First-principles data

## bare (101̄0) surface of GaN, etch step CCl4(g) → CCl3 (on 2 Ga) + Cl (on 1 Ga), where the CCl3 is held only through its Cl, with no bond from its C to the surface (CCl4 breaking its C-Cl bond), 0.99 nm² slab model
r2SCAN+rVV10 results
remark: a far lower form of the product probably exists; the path was followed in a higher electronic state; charges from the smooth valence density
net charge of the gas-derived atoms from Bader analysis of the adsorbed product state: -0.57 e

## gaseous SbMe2(NiPr2)⁻, doublet, anion of: (diisopropylamido)dimethylantimony
ωB97X-D3(BJ) results
remark: the ion is at best metastable
zero-point energy: 7.194 eV

## amorphous InGaZnO4 of low density (5.53 g/cm³), O atom (neighbours In at 2.15 Å (which has 5 O), In at 2.21 Å (5 O), In at 2.28 Å (5 O), In at 2.28 Å (5 O)), defect-free, quenched sample 8, 1 eV broadening, energy scale calibrated to ZnO's measured peak
r2SCAN with a full core hole results
remark: such values missed their lab check; a learned potential made the glass
leading-edge position of the O K-edge XAS at σ_abs = 0.25 Mb: 531.32 eV
E_centroid (O K-edge XAS, 528–548 eV): 538.27 eV
position of the 1st of 3 absorption peaks at the O K edge: 533.0 eV
absorption peak position E_peak at the O K edge (peak 2 of 3): 536.6 eV
O K-edge XANES peak position (peak 3 of 3): 543.0 eV

## α-AlF3(01-12) at its fivefold site, ligand transfer F* + Al(C2H5)3 → C2H5* + AlF(C2H5)2, which hands C2H5 to a top Al atom (originally bonded to 5 F), 1.92 nm² cell
r2SCAN+rVV10 results
remark: not checked against measurements
energy of the most stable bound state found, relative to the separated reactants: -2.50 eV

## gaseous Ti(CH3O)(CH3)Cp2
ωB97X-D3(BJ) results
μ_tot: 1.33 D

## non-crystalline Al₂O₃ with F, in reconstructed form, recoil ejection of O from the surface, O bonded to 3 Al atoms of the slab and 1.41 Å lower than the highest atom, initial velocity along the outward normal, 1.11 nm² supercell, T = 0 K
HSE06 on r2SCAN geometries results
remark: not checked against measurements; a learned potential made the glass
unrelaxed removal energy of neutral O (all atoms fixed): 9.61 eV

## amorphous mixed oxide of indium, gallium and zinc in the atomic proportions 1:2:1, O atom (bonded to 1 In, 1 Ga and 1 Zn; 3.37 Å from the defect) at interstitial H (charge -1; as a hydroxyl; nearest metals Ga at 2.3 Å, Ga at 2.3 Å, Zn at 2.8 Å, Zn at 3.0 Å and In at 3.0 Å)
r²SCAN results
remark: such values missed their lab check; a learned potential made the glass; metals trap two of the electrons, and in HSE06 such forms are almost never as stable as charge +1; includes a lasting rearrangement of the glass
C_Q(¹⁷O): 5.58 MHz
EFG tensor asymmetry: 0.47

## fluorine-on-oxygen substitutional defect in amorphous indium-gallium-zinc oxide (In:Ga:Zn molar ratio of 1:3:6), O site, original bond lengths 1.83 Å (Ga) and 1.94, 1.94, 2.40 Å (Zn)
r²SCAN results
remark: a learned potential made the glass; not checked against measurements; one site in one model
Fermi level, counted upwards from the conduction band minimum, at which the ion takes two electrons and parts into a neutral O vacancy and a distant ion (charge +1): 0.59 eV